G₀W₀@HSE06 (with r2SCAN's spin-orbit coupling added) predicts that rhombohedral CdInAsS (R3m) (start: HSE06) has a spin-orbit-corrected minimum direct gap from HSE06-based G₀W₀ of 1.06 eV and an excess of the smallest direct quasiparticle bandgap over the fundamental one in one-shot GW from HSE06, with spin–orbit interaction of 0.00 eV.